r2SCAN+D3(BJ)-ATM gives a neutral Si vacancy in Cu2HgSiSe2Te2 (space group Fmm2) (32-atom cell, from the pure elements) (remark: doubtful: it includes the strain energy of another functional's geometry) a formation energy of 2.01 eV.

DFT (r2SCAN) gives the neutral point defect V_Mo (site 3 of 3) in NbWMo₆ (space group P4/mmm, No. 123) (32-atom cell, chemical potentials of the pure elements) a formation energy of 3.47 eV.